| Crystal | Functional | Remark | Result |
|---|---|---|---|
| a single Cu adatom on Al(111) with Cu in a quarter of its top layer | r2SCAN+rVV10 | the adatom is partly embedded, or the surface buckles under it; the added element's arrangement is assumed | minimum adatom–Cu distance in the ground-state adsorption geometry 2.32 angstrom; perpendicular height over the clean surface's highest atom, in the most favorable site 0.70 angstrom; magnitude of the adatom's Hirshfeld magnetic moment (spin only) at the lowest-energy site 0.00 Bohr magnetons |
| adsorbed Ag monomer on compressively strained Cu(111) (3%, biaxial) | r2SCAN+rVV10 | - | closest Cu separation at the diffusion saddle point (lowest-barrier hop) 2.49 angstrom; saddle-point height over the outermost atom of the clean surface, lowest-energy hopping path 2.06 angstrom; Bader charge at the transition state of the lowest-barrier hop 0.07 e; absolute Hirshfeld spin moment of the adatom at the saddle point of the easiest hop 0.00 Bohr magnetons |